Computed values

Calculations on the vanadium dihydride–aluminum nitride (0001) interface with r2SCAN meta-GGA yield an interfacial energy σ of 1.25 J/m^2.

With r2SCAN meta-GGA, we obtain for Al in place of Si at the interface of TiSi(101) on Si(001) (1.69×10¹⁴ per cm²) (remark: an idealized interface; this method failed its lab check) an energy of segregation from the silicon interior to the interface of -1.24 eV, a bulk-to-interface segregation energy ΔE_seg (TiSi bulk reference) of -0.98 eV, an energy to move the dopant from the silicon interior to the TiSi interior of -0.26 eV and a change in n-type Schottky barrier height (doped − undoped) of 0.08 eV.